* ZrAu2Ga(110) slab (#225), 7.0 Å thin film: GAM calculated E_gap 0.00 eV
* ZrTa3Ga2 (Fmm2), (110) surface, 6.7 Å film: HISS calculated E_gap 0.00 eV
* CoNiCu (#99): DFT-HSE06 calculated E_gap 0.00 eV
* LiBaGaP2(100) slab (#12), 10.8 Å thin film: HSE12 calculated E_gap 1.46 eV